Ta₃NbPt (Cm)
functional: optB88-vdW
remark: doubtful: it includes the strain energy of another functional's geometry
energy of mixing from Nb4Pt and Ta4Pt in the C2/m structure: 4.527 meV/atom